Calculated properties

r2SCAN predicts that Cs2Ba4Sc20Hf2Ge6N17 (I4/mmm) has a volume per atom of 17.8 A^3/atom.
r2SCAN predicts that KMo2O4 (P-1) has a formation energy of -2.08 eV/atom.